First-principles data

r²SCAN-D4//ωB97X-D3(BJ) run on reaction intermediate (MoBr4 + SiF2 → Mo(SiBrF2)Br3, insertion, gas phase), triplet spin state, new bonds formed and old bonds not yet broken (remark: not checked against measurements) finished: enthalpy at 298 K relative to the separated reactants = -78.3 kJ/mol
RPBE ΔSCF on r²SCAN+rVV10 geometries run on clean, distorted cubic TaN(100) surface, surface Ta atom (bonded to 5 N, and to Pt of the adsorbate; 0.5 Å below the adsorbate-free surface's top heavy atom) beside intact adsorbed Pt(MeCp)Me3, coverage = 0.65/nm2 (remark: its lab check passed, but had no case like this; the thin slab distorts; the surface is metastable, as it has a lower form; partly dissociated, with a bond stretched by over 18%; the slab is probably too thin, so it may be 0.4 eV off) finished: core-level Ta 4f7/2 binding-energy shift (relative to the substrate's own line) = 0.03 eV
DFT (r2SCAN) run on amorphous In-Ga-Zn-O (In:Ga:Zn = 1:1:4), In atom (bonded to 5 O; 3.75 Å from the defect) at an O vacancy with one H 4.2 Å away (charge -1; as H on metal; the missing O was bonded to 4 Zn; the metals nearest to the vacant site are Zn at 1.5 Å, Zn at 1.7 Å, In at 2.1 Å, Zn at 2.7 Å and Zn at 3.3 Å) (remark: not checked against measurements; a learned potential made the glass; it may ionize in a larger cell; metals trap two of the electrons, and in HSE06 such forms are almost never as stable as charge +1; without the cell's charged background, about 0.2 eV higher per unit of positive charge; with the core hole its sign may differ) finished: initial-state In 1s binding-energy shift (relative to its element's mean in the defect-free film) = -0.06 eV, initial-state In 1s binding-energy shift (relative to the same atom without the defect) = -0.20 eV
HSE06//r²SCAN+rVV10 run on a single Ta adatom on bare GaN(10-10) (remark: the same calculation in r2SCAN+rVV10 missed its lab check on barriers; the adatom is metastable, as it's lower once it enters or rearranges the surface; it may sink or react before it hops; assumes that the spin changes freely along the path) finished: hopping diffusion barrier in the easiest direction = 1.728 eV, hopping diffusion barrier in the second easiest direction = 4.262 eV
PBEsol on r²SCAN geometries run on Ta4N5 in I4/m, Os in an interstitial position (Os_i) (remark: not checked against measurements) finished: solution energy (against bulk Os) = 4.50 eV
G0W0@ωB97X-D3(BJ)//ωB97X-D3(BJ) run on gaseous ZnMe2(NHMe2), name: (dimethylamine)dimethylzinc finished: binding energy of occupied level 1 (counted from the highest, with levels of like energy grouped) = 8.7 eV
r²SCAN+rVV10 run on a rearranged form of hydroxylated tetragonal SrTiO3(001), SrO-ended, with OH that bridge two Sr and lattice OH, after adsorbing 6.6 HF per nm², 1.21 nm² cell (remark: a rebuilt layer, which a real surface needn't reach) finished: mean Bader charge (added H bonded to 1 O) = 0.63 e, mean H-O bond length (added H bonded to 1 O) = 0.980 Å
r²SCAN on HSE06 geometries run on baddeleyite-type HfO2, Os substitutional on Hf (Os_Hf), charge +2, spin 1, about C1 symmetry, nucleus: O with 1 Os at 1.93 Å and 2 Hf at 2.17 to 2.19 Å, 1.93 Å from the atom with the most spin (remark: in a test radical the isotropic part was over 25% off the all-electron value) finished: isotropic ¹⁷O hyperfine coupling a = -11.7 MHz, axial ¹⁷O hyperfine coupling b (A∥ = a + 2b) = -10.3 MHz